The band of the rock of CH3 bonded to O (6 modes per cell) at the reacting site before the step O-Hf(OMe)3* + H2O → O-Hf(OH)(OMe)2* + MeOH (earlier: Hf(OMe)4 monomer binds at O-H and loses OMe as MeOH) on (101)-oriented alpha-cristobalite SiO$_2$ with 4.9 Q3 Si-OH surface sites per nm² (lateral cell size 1.6 nm²) was studied in GGA-PBEsol (remark: not checked against measurements), where its IR intensity per cell from the dynamic dipole normal to the surface equals 3.2 km/mol.
The band of the rock of CH3 bonded to N (mixed with the antisymmetric deformation of CH3 bonded to N; the highest in wavenumber of 3 such; 2 modes per cell) at the reacting site before the step N-Hf(NH2)(NMe2)2* + NH3 → N-Hf(NH2)2(NMe2)* + HNMe2 (earlier: Hf(NMe2)4 binds at N-H and loses NMe2 as HNMe2, then NH3 replaces the grafted group's NMe2 with NH2, releasing HNMe2) on (0001)-oriented β-Si$_3$N$_4$ with 6.0 NH$_2$ and 6.0 NH surface species per nm² (lateral cell size 1.5 nm²) was studied in r2SCAN+rVV10 (remark: not checked against measurements), where its IR intensity per cell from the dynamic dipole normal to the surface equals 17 km/mol.